Calculated properties

We ran DFT-PBE on β-MgPd$_3$(111) (space group Pm-3m, #221) (thickness t = 6.8 Å) and found that its work function Φ is 4.6 eV.

We ran DFT-HSE06 on β-MoSi$_2$(0001) (space group P6$_2$22, #180) (thickness t = 13.1 Å) and found that its work function Φ is 4.1 eV. In the lab, MoSi2 (I4/mmm) shows a work function of 4.73 eV.

We ran DFT-PBE on the (010) surface of TiSe (space group Pnma) (5.1 Å film) and found that its work function Φ is 3.9 eV.

We ran DFT-PBEsol on a (11-20) film of Y$_2$C (~7 Å thick, outermost Y replaced by Sc) and found that its work function Φ is 2.9 eV.

When a (110) film of ordered Mg$_{0.5}$Cd$_{0.5}$ (film thickness ~8 Å) is calculated with r2SCAN+D3(BJ), the work function Φ is 3.9 eV.

When AlW$_2$(001) (space group Fmmm, #69) (thickness t = 19.6 Å) is calculated with DFT-r2SCAN, the work function Φ is 5.7 eV.

When the (100) surface of Ni2GeSi (space group Pmn21) (5.1 Å film) is calculated with DFT-PBEsol, the work function Φ is 4.6 eV.

When Fe$_3$CoNi$_2$(010) (space group C2/m, #12) (thickness t = 3.6 Å) is calculated with DFT-r2SCAN, the work function Φ is 4.6 eV.

When GaAl$_5$As$_6$(100) (space group C2/m, #12) (thickness t = 20.0 Å) is calculated with DFT-r2SCAN, the work function Φ is 4.8 eV.

When a (100) film of VO$_2$ (~9 Å thick, outermost O replaced by Se) is calculated with DFT-PBEsol, the work function Φ is 5.1 eV.

When a sheet of ZrPtS$_2$Te$_2$ (space group Pm, #6) (2-layer) is calculated with DFT-PBE (remark: doubtful), the work function Φ is 4.3 eV.

When NaCl-type HfC(110) (thickness t = 8.1 Å) is calculated with DFT-PBE, the work function Φ is 3.6 eV. In experiments on HfC (Fm-3m), the work function is 3.4 eV.

When TiFeSb(110) (space group F-43m, #216) (thickness t = 6.2 Å) is calculated with BLYP, the work function Φ is 3.5 eV.

When a (111) film of Ni$_3$Fe (~8 Å thick, outermost Ni replaced by Co) is calculated with revPBE, the work function Φ is 4.6 eV.

We ran DFT-PBEsol on alpha′-Ag$_3$In(111) (thickness t = 7.2 Å) and found that its work function Φ is 4.5 eV.

When B2 CoAl(110) (thickness t = 12.0 Å) is calculated with DFT-PBE, the work function Φ is 4.7 eV.

When Sb$_{\mathrm{Ge}}$ in a sheet of GeSc$_2$Te$_4$ (substituted fraction x = 1/4) is calculated with DFT-r2SCAN, the work function Φ is 4.6 eV.

When the (111) surface of NiCu2 (space group Fm-3m) (12.7 Å film) is calculated with DFT (LDA), the work function Φ is 5.4 eV.

We ran DFT-PBEsol on ordered Hf$_{0.4}$Zr$_{0.6}$N(100) (space group C2/m, #12) (thickness t = 13.9 Å) and found that its work function Φ is 4.0 eV.

We ran DFT-PBEsol on TiGeSi(110) (space group F222, #22) (thickness t = 6.3 Å) and found that its work function Φ is 4.7 eV.

When the (100) surface of Sc2AlN3 (space group C2/m) (4.6 Å film) is calculated with DFT-PBE, the work function Φ is 3.4 eV.

When a (010) film of TiSi (about 9 Å thick, with Cu for the outermost Si) is calculated with DFT (LDA), the work function Φ is 4.2 eV.

We ran DFT-PBEsol on Ge$_{\mathrm{P}}$ (site 1 of 2) in a sheet of ordered ZrPCl$_{0.5}$Br$_{0.5}$ (-2% in-plane biaxial strain, 25% Ge doping) (remark: doubtful) and found that its work function Φ is 4.0 eV.

We ran RPBE on ordered Hf$_{0.5}$Zr$_{0.5}$Si(010) (space group P2$_1$/m, #11) (thickness t = 7.6 Å) and found that its work function Φ is 3.5 eV.